Simulation summary

orthorhombic Sc4Ti2GeSi3 (Amm2, no. 38) by GGA-PBE => max. atomic moment 0.71 μB, μ_0M_s 0.00 T, magnitude of the spin polarization at the Fermi level 0.0 %, energy change from FM to the most stable non-FM ordering -4 meV per magnetic atom